An atomically thin sheet of FeSe was studied in SevenNet-0 (machine-learned potential), where its lowest optical phonon at the zone centre (negative if imaginary) equals 103.8 cm⁻¹.
An atomically thin sheet of ordered In0.5Ga0.5S (biaxial in-plane strain ε = +1%) was studied in PBE, where its mean distance to the nearest neighbour equals 2.473 Å, its height between the outermost atoms equals 4.908 Å, its shortest distance from S to its first shell of neighbours equals 2.425 Å and its longest distance from S to its first shell of neighbours equals 2.521 Å.